Calculated properties

[r²SCAN] amorphous InGaZnO4 with a low mass density of 4.75 g cm⁻³, O atom (bonded to 1 In, 1 Ga and 1 Zn; 3.74 Å from the defect) at interstitial H (charge -1; as H on metal; nearest metals In at 1.8 Å, Ga at 2.8 Å, In at 3.1 Å, In at 3.1 Å and Zn at 3.2 Å) (remark: such values missed their lab check; a learned potential made the glass; usually not the lowest form at this charge): ¹⁷O quadrupole coupling C_Q (eQV_zz/h) = 5.49 MHz, asymmetry parameter of the nuclear quadrupole interaction = 0.07
[r²SCAN] amorphous In2O3, O atom (bonded to 4 In; 3.48 Å from the defect) at an O vacancy holding one H (charge +1; as H on metal; the missing O was bonded to 4 In; nearest metals In at 2.0 Å, In at 2.1 Å, In at 2.4 Å, In at 2.4 Å and In at 3.7 Å) (remark: such values missed their lab check; a learned potential made the glass): ¹⁷O quadrupole coupling C_Q (eQV_zz/h) = 3.11 MHz, asymmetry parameter of the nuclear quadrupole interaction = 0.84